cubic CaF$_2$ (111) grown on trigonal SnSe$_2$ (0001) | r2SCAN+rVV10 | interface separation energy: 0.305 J/m² | shortest interatomic distance across the interface: 3.35 Å | dipole potential step across the interface: 0.233 eV
hexagonal Ti$_2$AlN (0001) grown on cubic AlP (110), fit 2 | r2SCAN+rVV10 (remark: this method failed a lab check: work of separation) | interface separation energy: 3.11 J/m²
cubic RuAl (100) grown on cubic Ca$_4$Al$_6$O$_{13}$ (100) | r2SCAN+rVV10 (remark: this method failed a lab check: work of separation) | interface separation energy: 1.33 J/m²
orthorhombic NiGe (001) grown on tetragonal KAlF$_4$ (001) | r2SCAN+rVV10 (remark: this method failed a lab check: work of separation) | interface separation energy: 0.189 J/m²
rhombohedral AgScO$_2$ (0001) grown on hexagonal MoSe$_2$ (0001) | r2SCAN+rVV10 | interface separation energy: 0.871 J/m² | shortest interatomic distance across the interface: 2.47 Å | dipole potential step across the interface: -0.197 eV
Pm-3m RbCaF3(100) on Pm-3m KHgF3(100), fit 2 | r2SCAN+rVV10 | interface separation energy: 0.979 J/m² | shortest interatomic distance across the interface: 2.41 Å | dipole potential step across the interface: -0.609 eV
tetragonal FePt (101) grown on rhombohedral KPrTe$_2$ (0001) | r2SCAN+rVV10 (remark: this method failed a lab check: work of separation) | interface separation energy: 0.423 J/m²
cubic KF (100) grown on hexagonal Si$_3$N$_4$ (10$\bar{1}$0) | r2SCAN+rVV10 | interface separation energy: 1.50 J/m² | shortest interatomic distance across the interface: 1.69 Å | dipole potential step across the interface: -3.55 eV
tetragonal Ba$_4$Sb$_2$O (101) grown on TiO$_2$ (101) [P4$_2$/mnm] | r2SCAN+rVV10 | interface separation energy: 1.31 J/m² | shortest interatomic distance across the interface: 1.81 Å | dipole potential step across the interface: -2.46 eV
tetragonal NbRu (101) grown on tetragonal Ta$_2$Se (001) | r2SCAN+rVV10 | interface separation energy: 1.50 J/m² | shortest interatomic distance across the interface: 2.55 Å | ΔΦ (NbRu relative to Ta$_2$Se): 0.779 eV
hexagonal LaSeF (10$\bar{1}$0) grown on hexagonal Sc$_2$O$_2$S (0001) | r2SCAN+rVV10 | interface separation energy: 0.551 J/m² | shortest interatomic distance across the interface: 2.02 Å | dipole potential step across the interface: 0.00104 eV
cubic V (100) grown on monoclinic Cu$_6$Sn$_5$ (110) | r2SCAN+rVV10 | interface separation energy: 3.52 J/m² | shortest interatomic distance across the interface: 2.48 Å | ΔΦ (V relative to Cu$_6$Sn$_5$): -0.670 eV
K(110) on Al-ended Ti2AlC(0001) (211 MAX structure) | r2SCAN+rVV10 | work of interfacial separation per unit area: 0.690 J/m² | adhesion energy W$_{ad}$ (capped at twice the metal's surface energy): 0.265 J/m² | contact angle: 0 deg | separation between the metal and substrate slabs: 3.11 Å
Rh (001) coating on bismite-structured Bi$_2$O$_3$ (010) | r2SCAN+rVV10 (remark: this method failed a lab check: a work of adhesion's change between two substrates) | work of interfacial separation per unit area: 1.43 J/m² | adhesion energy W$_{ad}$ (capped at twice the metal's surface energy): 1.43 J/m² | contact angle: 122 deg
cubic Na (110) grown on orthorhombic ScGe (010), fit 4 | r2SCAN+rVV10 | interface separation energy: 0.654 J/m² | shortest interatomic distance across the interface: 3.03 Å | ΔΦ (Na relative to ScGe): 0.176 eV
orthorhombic IrGe (101) grown on cubic Ge (111) | r2SCAN+rVV10 (remark: this method failed a lab check: work of separation) | interface separation energy: 2.21 J/m²
tetragonal Ba$_2$CaWO$_6$ (112) grown on cubic InSb (110) | r2SCAN+rVV10 | interface separation energy: 0.694 J/m² | shortest interatomic distance across the interface: 2.04 Å | dipole potential step across the interface: -1.14 eV
cubic SrTe (100) grown on tetragonal MgTa$_2$O$_6$ (100) | r2SCAN+rVV10 | interface separation energy: 0.846 J/m² | shortest interatomic distance across the interface: 2.42 Å | dipole potential step across the interface: -1.15 eV
hexagonal MoP (10$\bar{1}$0) grown on monoclinic MgV$_2$O$_6$ (001) | r2SCAN+rVV10 (remark: this method failed a lab check: work of separation) | interface separation energy: 0.588 J/m²
cubic Au (110) grown on cubic Nb (110) | r2SCAN+rVV10 | interface separation energy: 4.02 J/m² | shortest interatomic distance across the interface: 2.74 Å | ΔΦ (Au relative to Nb): 0.325 eV
tetragonal CoF$_2$ (101) grown on orthorhombic GeS (100) | r2SCAN+rVV10 | interface separation energy: 0.337 J/m² | shortest interatomic distance across the interface: 2.81 Å | dipole potential step across the interface: 0.114 eV
Bi (0001) coating on rock salt-structured NbC (001) | r2SCAN+rVV10 | work of interfacial separation per unit area: 0.680 J/m² | adhesion energy W$_{ad}$ (capped at twice the metal's surface energy): 0.622 J/m² | contact angle: 0 deg | separation between the metal and substrate slabs: 2.91 Å
Fm-3m TaC(100) on F-43m AlAs(110) | r2SCAN+rVV10 (remark: this method failed a lab check: work of separation) | interface separation energy: 0.902 J/m²
cubic ZnAl$_2$O$_4$ (100) grown on cubic NbFeSb (100), fit 2 | r2SCAN+rVV10 | interface separation energy: 2.55 J/m² | shortest interatomic distance across the interface: 1.94 Å | dipole potential step across the interface: 1.07 eV
hexagonal La (0001) grown on hexagonal CuS (0001) | r2SCAN+rVV10 | interface separation energy: 4.56 J/m² | shortest interatomic distance across the interface: 2.83 Å | ΔΦ (La relative to CuS): -0.378 eV
orthorhombic CrB (010) grown on cubic TiCoSb (100) | r2SCAN+rVV10 (remark: this method failed a lab check: work of separation) | interface separation energy: 3.57 J/m²
tetragonal ZrSiSe (001) grown on tetragonal Cu$_2$CdGeTe$_4$ (110) | r2SCAN+rVV10 (remark: this method failed a lab check: work of separation) | interface separation energy: 0.336 J/m²
hexagonal MgMoN$_2$ (0001) grown on orthorhombic Ag$_2$SO$_4$ (001) | r2SCAN+rVV10 | interface separation energy: 2.23 J/m² | shortest interatomic distance across the interface: 1.94 Å | dipole potential step across the interface: -1.85 eV
tetragonal ZnSb$_2$O$_6$ (100) grown on orthorhombic Ag$_2$GeS$_3$ (110) | r2SCAN+rVV10 | interface separation energy: 1.01 J/m² | shortest interatomic distance across the interface: 1.85 Å | dipole potential step across the interface: 0.461 eV
hexagonal C (0001) grown on cubic BaS (100) | r2SCAN+rVV10 (remark: this method failed a lab check: work of separation) | interface separation energy: 0.318 J/m²
I4/mmm Bi2O2Se(101) on F-43m GaSb(100), fit 2 | r2SCAN+rVV10 | interface separation energy: 0.826 J/m² | shortest interatomic distance across the interface: 1.83 Å | dipole potential step across the interface: -0.775 eV
cubic HfW$_2$ (111) grown on monoclinic MnPS$_3$ (001) | r2SCAN+rVV10 (remark: this method failed a lab check: work of separation) | interface separation energy: 3.25 J/m²